First-principles data

According to PBE, Nb4W3Mo in Pm (-3% biaxial strain in the (001) plane) has a density of states within about 0.2 eV of the Fermi level of 0.585 states/eV per atom, an energy relative to the unstrained cell of 29.77 meV/atom and a mean in-plane stress, positive in tension of -9.656 GPa.